Simulation summary

* YInSeS (P-6m2): r2SCAN+rVV10 compression modulus 46 GPa